Q: What does rVV10 give for an ultrathin sheet of HfZrSSe3 (Cm) (1 monolayer)?
A: The cleavage energy Ecl is 0.38 J/m².

Q: What does r2SCAN meta-GGA give for Cd_Mg (site 2 of 5) in Mg15Mn intermetallic (P-6m2) (1-in-30 replacement)?
A: The lattice parameter along the a axis is 6.328 angstrom, the unit-cell parameter c is 10.09 angstrom, the mean dopant-site bond length (CN = 12) is 3.126 angstrom and the atomic volume change ΔΩ/Ω0 is -0.625 %.

Task: estimate the r2SCAN+rVV10 result for Au_Pd (14-fold site) in Mg2Pd4In3 intermetallic (P-3m1) (1-in-16 replacement).
Answer: substitution energy 0.44 eV

Q: What does r2SCAN meta-GGA give for the (001) surface of LiFeSi2O6 (C2/c) (9.9 Å film) (remark: not the ground state)?
A: The surface energy σ is 1.39 J/m².